Computed values

C10H32CoN6O16S2 (P-1) by r2SCAN+U+rVV10 -> cobalt site moment 2.65 Bohr magnetons
UScTc2 (P4/mmm) by r²SCAN -> uranium site moment 0.33 Bohr magnetons, technetium site moment -0.08 Bohr magnetons